Computed values

[rev-vdW-DF2] reaction Ni(cyclo[C(CHCH3)CHCHCHCH])* → Ni* + cyclo[C(CHCH3)CHCHCHCH]* on Ni-terminated δ-Ni2Si(100) (axes b < a < c) precovered with 15.3 Si per nm², 1.05 nm² surface supercell (remark: this method puts whole depositions too far uphill): energy of reaction with all species adsorbed separately = 0.06 eV
[HSE06 ΔSCF on r2SCAN+rVV10 geometries] bare rutile TiO2(110), Hf atom (in C6H18HfN3; bonded to 3 N, and to 3 O of the surface) of reacted Hf(NMe2)4 (split into C6H18HfN3 (on O and Ti) and C2H6N (on Ti)), coverage 0.87 per nm² (remark: its lab check passed, but had no case like this; its calibration, in a metal, may not carry over; other products may be lower; less sure for a transition metal in a compound): EB(Hf 4f7/2) (adsorbate-free surface E_vac = 0, calibrated to one experimental line) = 22.09 eV
[HSEsol] zinc-blende ZnSe, missing zinc atom, lowest-energy configuration for each charge state (remark: not checked against measurements): (0/-) acceptor level above the valence band = 0.57 eV, ∂(ε(0/-1) − E_VBM)/∂P = -74 meV/GPa, rate of change with pressure of EC − ET for the (0/-1) level = 141 meV/GPa
[r2SCAN] tantalum disilicide in P6₂22, free-standing (10-11) nanofilm (thickness 1.13 nm), 29 atomic planes, both surfaces truncated at the Si plane 0.67 Å above the next Si plane: geometry-optimised interlayer separation (layers 1 and 2 from the top) = 0.034 Å, geometry-optimised interlayer separation (layers 2 and 3 from the top) = 0.622 Å, geometry-optimised interlayer separation (layers 3 and 4 from the top) = 0.395 Å